Computed values

crystal, system, method, remark, result
gaseous InMe2(nPr), -, PBE0-D3(BJ), -, shortest In-C distance (centre to ligand) 2.168 Å; longest In-C distance (centre to ligand) 2.177 Å; intrinsic atomic orbital charge on the central In 0.97 e; Bader charge on the central In 1.22 e
gaseous InMe(CF3)⁻, "singlet, anion of: methyl(trifluoromethyl)indium", ωB97X-D3(BJ), -, shortest In-C distance (center to ligand) 2.264 Å; longest In-C distance (center to ligand) 2.394 Å; C-In-C angle 89 degrees
gaseous InMe2(tBu)⁺, "doublet, cation of: (tert-butyl)dimethylindium", ωB97X-D3(BJ), -, shortest In-C distance (center to ligand) 2.095 Å; longest In-C distance (center to ligand) 2.527 Å; smallest C-In-C angle 101 degrees; largest C-In-C angle 158 degrees
gaseous InMe2(OSiMe3)⁻, "doublet, anion of: dimethyl(trimethylsiloxo)indium", ωB97X-D3(BJ), -, shortest In-C distance (center to ligand) 2.210 Å; longest In-C distance (center to ligand) 2.221 Å; In-O distance 2.115 Å; C-In-C angle 113 degrees; smallest C-In-O angle 102 degrees; largest C-In-O angle 104 degrees
gaseous InMe2(tBu), name: (tert-butyl)dimethylindium, ωB97X-D3(BJ), -, shortest In-C distance (center to ligand) 2.154 Å; longest In-C distance (center to ligand) 2.174 Å; smallest C-In-C angle 118 degrees; largest C-In-C angle 122 degrees
gaseous InMe2(vinyl), name: dimethyl(vinyl)indium, ωB97X-D3(BJ), -, shortest In-C distance (center to ligand) 2.137 Å; longest In-C distance (center to ligand) 2.148 Å; smallest C-In-C angle 117 degrees; largest C-In-C angle 122 degrees
gaseous InMe2(nBu), name: butyldimethylindium, ωB97X-D3(BJ), -, shortest In-C distance (center to ligand) 2.153 Å; longest In-C distance (center to ligand) 2.160 Å; smallest C-In-C angle 118 degrees; largest C-In-C angle 123 degrees
gaseous InMe(nBu), name: butyl(methyl)indium, ωB97X-D3(BJ), -, shortest In-C distance (center to ligand) 2.187 Å; longest In-C distance (center to ligand) 2.198 Å; C-In-C angle 118 degrees
gaseous InMe(tBu), name: (tert-butyl)(methyl)indium, ωB97X-D3(BJ), -, shortest In-C distance (center to ligand) 2.192 Å; longest In-C distance (center to ligand) 2.240 Å; C-In-C angle 114 degrees
gaseous InMe3(CO), -, PBE0-D3(BJ), -, shortest In-C distance (centre to ligand) 2.170 Å; longest In-C distance (centre to ligand) 2.736 Å; intrinsic atomic orbital charge on the central In 0.89 e; Bader charge on the central In 1.25 e
gaseous InMe2Ph⁺, "doublet, cation of: dimethyl(phenyl)indium", ωB97X-D3(BJ), -, shortest In-C distance (center to ligand) 2.094 Å; longest In-C distance (center to ligand) 2.532 Å; smallest C-In-C angle 93 degrees; largest C-In-C angle 160 degrees
gaseous InMe3(C2H4), name: (ethylene)trimethylindium, ωB97X-D3(BJ), -, shortest In-C distance (center to ligand) 2.160 Å; longest In-C distance (center to ligand) 2.871 Å; smallest C-In-C angle 119 degrees; largest C-In-C angle 120 degrees; smallest C-In-C2H4 angle 92 degrees; largest C-In-C2H4 angle 96 degrees
gaseous InMe2(O2CH)⁺, "doublet, cation of: (formato)dimethylindium", ωB97X-D3(BJ), -, shortest In-C distance (center to ligand) 2.101 Å; longest In-C distance (center to ligand) 2.477 Å; In-O distance (center to ligand) 2.148 Å; C-In-C angle 106 degrees; smallest C-In-O angle 94 degrees; largest C-In-O angle 144 degrees
gaseous InMe3(OMe2)⁻, "doublet, in loosely held pieces, anion of: (dimethyl ether)trimethylindium", ωB97X-D3(BJ), the ion is at best metastable, shortest In-C distance 2.234 Å; In-O distance 4.805 Å
gaseous In(C5Me5)⁻, "doublet, anion of: (pentamethylcyclopentadienyl)indium", ωB97X-D3(BJ), the ion is at best metastable, shortest In-C distance (center to ligand) 2.871 Å; longest In-C distance (center to ligand) 2.975 Å
gaseous In(allyl)Me2, -, PBE0-D3(BJ), -, shortest In-C distance (centre to ligand) 2.158 Å; longest In-C distance (centre to ligand) 3.384 Å; intrinsic atomic orbital charge on the central In 0.98 e; Bader charge on the central In 1.23 e
gaseous In(EtCp)Me⁺, "singlet, cation of: (ethylcyclopentadienyl)(methyl)indium", ωB97X-D3(BJ), -, shortest In-C distance (center to ligand) 2.091 Å; longest In-C distance (center to ligand) 2.381 Å; C-In-EtCp angle 175 degrees
gaseous InCpCl2, -, PBE0-D3(BJ), -, shortest In-C distance (centre to ligand) 2.307 Å; longest In-C distance (centre to ligand) 3.280 Å; shortest In-Cl distance (centre to ligand) 2.309 Å; longest In-Cl distance (centre to ligand) 2.329 Å; intrinsic atomic orbital charge on the central In 1.01 e; Bader charge on the central In 1.51 e
gaseous In(allyl)⁻, "doublet, anion of: (allyl)indium", ωB97X-D3(BJ), -, shortest In-C distance (center to ligand) 2.707 Å; longest In-C distance (center to ligand) 2.784 Å
gaseous InMe(iPr), name: isopropyl(methyl)indium, ωB97X-D3(BJ), -, shortest In-C distance (center to ligand) 2.189 Å; longest In-C distance (center to ligand) 2.217 Å; C-In-C angle 114 degrees
gaseous InMe2(OH2)⁻, "singlet, in loosely held pieces, anion of: aquadimethylindium", ωB97X-D3(BJ), -, shortest In-C distance 2.274 Å; In-O distance 3.722 Å
gaseous In(allyl)3, name: tris(allyl)indium, ωB97X-D3(BJ), -, shortest In-C distance (center to ligand) 2.166 Å; longest In-C distance (center to ligand) 3.610 Å; smallest allyl-In-allyl angle 98 degrees; largest allyl-In-allyl angle 99 degrees
gaseous In(MeCp)⁺, "doublet, cation of: (methylcyclopentadienyl)indium", ωB97X-D3(BJ), a structure keeps a stray imaginary mode, shortest In-C distance (center to ligand) 2.930 Å; longest In-C distance (center to ligand) 2.962 Å
gaseous InMe2(tBu)⁻, "doublet, anion of: (tert-butyl)dimethylindium", ωB97X-D3(BJ), -, shortest In-C distance (center to ligand) 2.229 Å; longest In-C distance (center to ligand) 2.252 Å; smallest C-In-C angle 106 degrees; largest C-In-C angle 109 degrees